compound & symmetry & system & theory & remark & result \\
\hline
cubic CoFeTiSi & F-43m, #216 & - & DFT-LDA & - & electronic DOS in a window of about ±0.2 eV centered on the Fermi energy 0.664 states/eV per atom; average electron speed at the Fermi level 1.886 10⁵ m/s \\
cubic Ga$_3$Mg & Pm-3m, #221 & - & DFT-LDA & - & electronic DOS in a window of about ±0.2 eV centered on the Fermi energy 0.342 states/eV per atom; average electron speed at the Fermi level 12.79 10⁵ m/s \\
orthorhombic In$_2$RhY & Cmcm, #63 & biaxially strained by +0.8% in the (100) plane & DFT (r2SCAN) & - & electronic DOS in a window of about ±0.2 eV centered on the Fermi energy 0.535 states/eV per atom; energy difference ΔE with respect to the unstrained lattice 0.915 meV per atom; average in-plane stress (σ$_{xx}$ + σ$_{yy}$)/2 (tensile > 0) 0.730 GPa \\
GaB2Sb3 & P3m1 & - & DFT (PBEsol) & - & electronic DOS in a window of about ±0.2 eV centered on the Fermi energy 0.135 states/eV per atom \\
rhombohedral Al$_4$Ta & R-3m, #166 & - & hybrid DFT (HSE06) & - & electronic DOS in a window of about ±0.2 eV centered on the Fermi energy 0.364 states/eV per atom \\
trigonal Pd$_2$Ni$_3$Co & P3m1, #156 & - & DFT (PBEsol) & - & electronic DOS in a window of about ±0.2 eV centered on the Fermi energy 1.388 states/eV per atom; degree of spin polarisation around E$_F$ -65.79 %; G$_{VRH}$ 89.00 GPa; Hill-averaged Young's modulus 234.8 GPa; second-order elastic constant C$_{11}$ 371.2 GPa; second-order elastic constant C$_{12}$ 155.4 GPa \\
HfZrAg2Cu2Al2 & P-4m2 & on the lattice of HfZrPd2Cu2Al2 & HSE12s & - & electronic DOS in a window of about ±0.2 eV centered on the Fermi energy 0.301 states/eV per atom \\
tetragonal Ga$_2$N & I4$_1$/amd, #141 & - & DFT (PBEsol) & - & electronic DOS in a window of about ±0.2 eV centered on the Fermi energy 0.539 states/eV per atom \\
CaYGe2 & Amm2 & on the lattice of CaYSi2 & hybrid DFT (HSE06) & - & electronic DOS in a window of about ±0.2 eV centered on the Fermi energy 0.422 states/eV per atom; average electron speed at the Fermi level 4.603 10⁵ m/s \\
L10 IrTa & - & uniaxially strained by +1.5% along [100] & mBEEF & - & electronic DOS in a window of about ±0.2 eV centered on the Fermi energy 0.689 states/eV per atom; average electron speed at the Fermi level 6.665 10⁵ m/s; energy difference ΔE with respect to the unstrained lattice 3.847 meV per atom; tension-positive uniaxial stress 5.396 GPa \\
tetragonal Co$_3$SiAl$_2$ & P4/mmm, #123 & - & HSE12 & - & electronic DOS in a window of about ±0.2 eV centered on the Fermi energy 0.248 states/eV per atom; degree of spin polarisation around E$_F$ -7.83 %; maximum local spin moment 1.124 Bohr magnetons \\
Mn3Ru & Pm-3m & - & WC & doubtful & electronic DOS in a window of about ±0.2 eV centered on the Fermi energy 1.546 states/eV per atom; average electron speed at the Fermi level 3.393 10⁵ m/s \\
orthorhombic AlTa & Cmmm, #65 & - & DFT-LDA & - & electronic DOS in a window of about ±0.2 eV centered on the Fermi energy 0.351 states/eV per atom; average electron speed at the Fermi level 5.775 10⁵ m/s \\
YTi2 & R-3m & - & optPBE-vdW & - & electronic DOS in a window of about ±0.2 eV centered on the Fermi energy 1.472 states/eV per atom; average electron speed at the Fermi level 2.292 10⁵ m/s \\
orthorhombic Au$_4$PtBa & Cmmm, #65 & - & SCAN+rVV10 & - & electronic DOS in a window of about ±0.2 eV centered on the Fermi energy 0.274 states/eV per atom \\
monoclinic ordered In$_{0.5}$GaAl$_{0.5}$NAs & Pm, #6 & at 4 GPa & BEEF-vdW & - & electronic DOS in a window of about ±0.2 eV centered on the Fermi energy 0.140 states/eV per atom \\